formula, space group, case, theory, work function [eV], observed
lanthanum copper silicide (LaCuSi), P63/mmc, "(10-12) surface plane, terminated by CuSi over 2 La", r²SCAN, 3.35, -
magnesium zirconium carbide (MgZr2C), P63/mmc, "(10-11) surface plane, terminated by Zr over C", r²SCAN, 3.49, -
FePt2Zn intermetallic, P4/mmm, "(1 0 0) surface plane, terminated by half a layer of Pt over FeZn", r²SCAN, 4.49, -
Pt3Ga intermetallic, I4/mcm, "(0 0 1) surface plane, terminated by half a layer of Pt over PtGa", r²SCAN, 4.98, -
tetragonal Cu2CdGeSe4 (1 1 0), -, terminated by CdGeSe2 over Se, r²SCAN, 5.27, -
scandium manganese silicide (ScMnSi), P-62m, "(11-20) surface plane, terminated by Mn over 2 Sc", r²SCAN, 3.16, -
La5V3O7Se6 (0 1 0), Pmmn, terminated by LaVOSe2 over O, r²SCAN, 3.92, -
AgZnAl2 intermetallic, R-3m, "(0001) surface plane, terminated by Ag over Al", r²SCAN, 4.60, -
Pd3Te2, Cmcm, "(130) surface, ending in Pd over Te", r²SCAN, 4.76, -
strontium yttrium selenide (Sr5YSe6), C2/m, "(1 0 -1) surface plane, terminated by Se over Sr5YSe4", r²SCAN+rVV10, 1.93, -
europium gold antimonide (EuAuSb), P63/mmc, "(10-10) surface plane, terminated by Au (out of AuSb) over Sb (out of AuSb) and 2 Eu", r²SCAN+rVV10, 3.87, -
Fe2MnGa intermetallic, I4/mmm, "(1 1 2) surface plane, terminated by Fe2MnGa over Fe2MnGa", r²SCAN, 4.62, -
RhCu2, P-3m1, "(10-10) surface, ending in half a plane of Rh over Cu", r²SCAN, 4.72, -
manganese cobalt antimonide (MnCoSb), Fm-3m, "(1 0 0) surface plane, terminated by 4 Co over Sb", r²SCAN, 3.94, -
3R-CaGe2 (0001), -, terminated by Ge over Ge, r²SCAN, 4.93, -
Mn3NiIr4, Pmmm, "(001) surface, ending in MnIr over MnIr and MnIr", r²SCAN, 4.79, -
Sc5Al intermetallic, Cmmm, "(0 1 0) surface plane, terminated by ScAl over Sc", r²SCAN, 3.09, -
hafnium indium nitride (Hf2InN), P63/mmc, "(0001) surface plane, terminated by In over Hf", r²SCAN, 4.06, -
barium vanadium oxide (BaV6O11), P63/mmc, "(0001) surface plane, terminated by V over O", r²SCAN, 4.03, -
strontium ruthenium oxide (Sr2Ru3O10), P-1, "(2 0 1) surface plane, terminated by RuO4 (out of Ru2O10) over O", r²SCAN, 5.13, -
Ca3Zn4In2 intermetallic, C2/m, "(0 1 0) surface plane, terminated by Ca3Zn4In2 over Ca3Zn4In2", r²SCAN, 3.69, -
B19 TiAu martensite (1 0 0), -, terminated by TiAu over TiAu, r²SCAN, 4.38, -
RuZn3, I4/mmm, "(001) surface, ending in half a plane of Zn over Zn", r²SCAN, 3.94, -
α-CeIr2Si2 (0 0 1), -, terminated by half a layer of Ce over Si, r²SCAN, 2.46, -
ZrNi2, Fd-3m, "(100) surface, ending in half a plane of Zr over 2 Ni", r²SCAN, 3.89, -
ordered TiGe0.25Si1.75 (0 0 1), P-1, terminated by 2 Ti over 2 Si and GeSi, r²SCAN, 3.41, -
ScPtGe, Pnma, "(001) surface, ending in Sc over PtGe", r²SCAN, 3.49, -
PdSn4, Ccce, "(110) surface, ending in Sn over Sn and Pd", r²SCAN, 4.23, -
hafnium germanide (Hf2Ge), I4/mcm, "(1 0 1) surface plane, terminated by Hf over Ge", r²SCAN, 3.49, -
FeB, I41/amd, "(001) surface, ending in Fe over B", r²SCAN, 4.50, FeB (Pnma): work function = 3.6 eV
thorium platinum germanide (ThPt2Ge2), P4/nmm, "(0 0 1) surface plane, terminated by Ge over 2 Pt", r²SCAN, 4.50, -
nickel nitride (Ni8N), Fm-3m, "(1 1 0) surface plane, terminated by Ni4N over 4 Ni", r²SCAN, 4.48, -